First-principles data

| Formula | Space group | Functional | Result |
|---|---|---|---|
| Mo4(P4O13)(PO4)(P2O7) | P-1 | r2SCAN+U | P–O nearest-neighbor distance 1.48 Å; Mo–O nearest-neighbor distance 1.95 Å |
| ZrPt6Ga | P4/mmm | r²SCAN | enthalpy of formation -0.81 eV atom⁻¹ |
| FeCo3 | P4/mmm | r²SCAN | elastic modulus c11 296 GPa; elastic modulus c12 160 GPa; elastic modulus c13 158 GPa; elastic modulus c33 293 GPa; elastic modulus c44 150 GPa; elastic modulus c66 153 GPa |
| Ti3NbMn | C2/m | r²SCAN | CIE L* 81; CIELAB a* 0.00; CIELAB b* 0.00; C* value in CIELAB color space 0.00 |